Task: estimate the PBE result for B substituting for C in WMoC2 [P-3m1] (1 in 18) (remark: doubtful: it includes the strain energy of another functional's geometry).
Answer: substitution energy 0.21 eV

Q: What does PET-OMAD-S (machine-learned potential) give for a P-on-C substitution in Si3CGe2 [P3m1, no. 156] ((0001) biaxial strain ε∥ = +2.25% (ordered-cell indexing), 1 of 4 sublattice sites)?
A: The substitution energy is -2.41 eV.

Q: What does SevenNet-0 (machine-learned potential) give for a Cu-on-Pt substitution in PtS-type platinum monoxide (substituted fraction x = 1/16)?
A: The substitution energy is -1.15 eV.

Task: estimate the r2SCAN result for a Se-on-S substitution in pyrite copper disulfide (substituted fraction x = 1/16) (remark: doubtful: it includes the strain energy of another functional's geometry).
Answer: substitution energy 0.24 eV

Task: estimate the PET-OMat-S (machine-learned potential) result for a Si-on-As substitution in In2PAs [Pmn2_1, no. 31] (substituted fraction x = 1/8).
Answer: substitution energy 1.33 eV

Q: What does PET-OMat-S (machine-learned potential) give for a N-on-S substitution in Zn6SSe5 [P3m1, no. 156] (substituted fraction x = 1/4)?
A: The substitution energy is 2.62 eV.

Q: What does r²SCAN+rVV10 give for a Cd-on-Al substitution (site 2 of 3) in Al3Ga4As7 [R3m, no. 160] (substituted fraction x = 1/9) (remark: doubtful: it includes the strain energy of another functional's geometry)?
A: The substitution energy is 1.67 eV.

Q: What does revPBE give for a Bi-on-Sb substitution in AlGaSb2 [P-4m2, no. 115] (substituted fraction x = 1/16) (remark: doubtful: it includes the strain energy of another functional's geometry)?
A: The substitution energy is 0.49 eV.

Task: estimate the PBEsol result for an In-on-Hg substitution (next to 3 S and 1 Te) in Hg3S2Te [P3m1, no. 156] (substituted fraction x = 1/12) (remark: doubtful: it includes the strain energy of another functional's geometry).
Answer: substitution energy -0.21 eV

Q: What does r2SCAN give for Pb substituting for Ag in chalcopyrite AgInSe2 [I-42d] (1 in 8)?
A: The substitution energy is 0.77 eV.

Task: estimate the r2SCAN result for a Bi-on-Te substitution in PtTe [R-3m, no. 166] (substituted fraction x = 1/14) (remark: doubtful: it includes the strain energy of another functional's geometry).
Answer: substitution energy 0.36 eV

Q: What does SevenNet-l3i5 (machine-learned potential) give for an In-on-Ag substitution in AgNi [R-3m, no. 166] (substituted fraction x = 1/16)?
A: The substitution energy is -0.74 eV.

Q: What does r2SCAN give for a Ta-on-Hf substitution in ZrHfC [Pmn2_1, no. 31] (substituted fraction x = 1/8)?
A: The substitution energy is 0.17 eV.

Q: What does MACE-MPA-0+D3(BJ) (machine-learned potential) give for a Si-on-Al substitution in AlInSb2 [P-4m2, no. 115] (biaxial ε∥ = -2.25% on (001), doping level 1/8)?
A: The substitution energy is 0.94 eV.

Task: estimate the PBE result for a Ni-on-Pd substitution in PdPtSi [I-4m2, no. 119] (substituted fraction x = 1/8).
Answer: substitution energy 0.33 eV

Q: What does AM05 give for Br substituting for Se in Mg2Zn2S3Se [P3m1] (under +1.6% of biaxial strain in the (0001) plane (on the ordered crystal's own axes), 1 in 4) (remark: doubtful: it includes the strain energy of another functional's geometry)?
A: The substitution energy is 1.48 eV.